Computed values

Within PBEsol ΔSCF on r²SCAN+rVV10 geometries, a C atom (bonded to 3 H and Al; C-Al 1.95 Å) of intact adsorbed AlMe2Cl on α-quartz SiO2(10-10) with 7.6 vicinal silanols per nm² (coverage 0.76 per nm²) (remark: its lab check passed, but had no case like this) is found to have a C 1s BE (vs. E_vac of the adsorbate-free surface, one-point calibration to experiment) of 288.69 eV.